First-principles data

Pt2Co2O7 (space group Fd-3m, #227) by r2SCAN+U -> permittivity at 633 nm (ε1) 2.3, permittivity at 633 nm (ε2) 2.7
Ru4Hf3Sb (space group R-3m, #166) by r2SCAN -> permittivity at 633 nm (ε1) 14, permittivity at 633 nm (ε2) 27
AlIn3Mg4Ba2 (space group P-4m2, #115) by r2SCAN -> permittivity at 633 nm (ε1) -1.5, permittivity at 633 nm (ε2) 15
Pd5HfSc4 (space group P4/mmm, #123) by r2SCAN -> permittivity at 633 nm (ε1) -5.3, permittivity at 633 nm (ε2) 5.9
Ga8Cu3Ca3 (space group Immm, #71) by r2SCAN -> permittivity at 633 nm (ε1) -1.2, permittivity at 633 nm (ε2) 24
MoV (space group Imma, #74) by r2SCAN -> permittivity at 633 nm (ε1) -1.3, permittivity at 633 nm (ε2) 29
InPt6Ba2As (space group R-3m, #166) by r2SCAN -> permittivity at 633 nm (ε1) 1.9, permittivity at 633 nm (ε2) 17
SnY4GeTe2 (space group I-4m2, #119) by r2SCAN+rVV10 -> permittivity at 633 nm (ε1) 6.2, permittivity at 633 nm (ε2) 11
Ca4Zn3Si (space group Pmm2) by r2SCAN -> permittivity at 633 nm (ε1) -7.6, permittivity at 633 nm (ε2) 8.7
PdMgLa (space group Pmma, #51) by r2SCAN -> permittivity at 633 nm (ε1) -7.5, permittivity at 633 nm (ε2) 16
Au4NiMg5 (space group P4/mmm, #123) by r2SCAN -> permittivity at 633 nm (ε1) -24, permittivity at 633 nm (ε2) 17
BaMo2P3O12 (space group R-3c, #167) by r2SCAN+U -> permittivity at 633 nm (ε1) 2.9, permittivity at 633 nm (ε2) 0.01